Calculated properties

MgZnO2 (Pmc21) with Mo on 12.5% of the Zn sites (2.6×10²¹ cm⁻³) (ordered alloy, periodic array of neutral dopants, at the undoped r2SCAN lattice, site symmetry m, no spin-orbit coupling) was studied in DFT (r2SCAN) (remark: not checked against measurements; the host is distorted throughout the cell; another form is close in energy, and other methods may prefer it; the valence band edge is ill-defined), where its centre energy of the second-lowest majority-spin Mo d band in the conduction band relative to Ev equals 5.58 eV, its bottom of the second-lowest Mo d level in the conduction band in the majority-spin channel, referenced to the valence band maximum equals 4.36 eV, its top of the second-lowest spin-majority Mo d sub-band lying in the conduction band relative to the valence band maximum equals 7.60 eV, its filling of the second majority-spin Mo d level counted up from the lowest, in the conduction band equals 0.0 % and its percentage of the second-lowest majority-spin Mo d level in the conduction band residing on the Mo atom equals 39 %.